Calculated properties

[DFT-r2SCAN] Cu atom inserted into amorphous GeO2, charge state q = 0, lowest-energy site per supercell, averaged over supercells (remark: a learned potential made the glass): electrons lost by Cu according to Bader charge analysis = 1.25 e, N↑ − N↓ = 1 Bohr magnetons
[r2SCAN on r2SCAN+rVV10 geometries] bare (111)-oriented copper surface, surface Cu atom (bonded to 9 Cu, and to Mo of the adsorbate; 0.2 Å below the adsorbate-free surface's top heavy atom) beside intact adsorbed MoCl5, coverage = 1.14/nm2: atoms-in-molecules (AIM) charge on Cu in the ground state = -0.10 e
[DFT-r2SCAN] Cu atom inserted into amorphous TiSi2O6, charge state q = +2, lowest-energy site per supercell, averaged over supercells (remark: a learned potential made the glass): electrons lost by Cu according to Bader charge analysis = 1.23 e, N↑ − N↓ = 1 Bohr magnetons
[DFT-r2SCAN] amorphous Ni50Ta50 with one Ni atom replaced by Cu, mean value over the sites sampled (remark: a learned potential made the glass): electrons lost by Cu according to Bader charge analysis = -0.61 e, volume of the Bader basin of Cu = 12.9 Å3, magnetic moment of Cu = 0.0 Bohr magnetons, d_min(Cu–X), X = any neighbouring atom = 2.37 angstrom